| compound | case | method | remark | +1/0 trap level above the valence band edge of amorphous HfO2 [eV] |
|---|---|---|---|---|
| near-interface O vacancy with added NH, for a-HfO2 on a-SiO2 | 5.5 Å from interface 1 on the amorphous SiO2 side | r²SCAN | one site in one model; the same calculation in HSE06 missed its lab check | 0.13 |